First-principles data

[DFT (PBEsol)] CoSi2, open step along [11-2] on the (111) surface, fluorite structure, unreconstructed, terrace ending in a whole Si-Co-Si layer, one layer high, from the vicinal (597) surface with terraces 13.2 Å wide, lowest-energy edge termination in PBEsol at midway chemical potentials, whose least coordinated atom is Si with 5 neighbours, with 1 more Si atom per period than the crystal and its terraces would have: lowering of the step energy by relaxation (per period) = 152 meV, number of missing neighbours per period (within 2.76 Å, beyond the terraces') = 4, step period = 6.51 Å, step height = 3.07 Å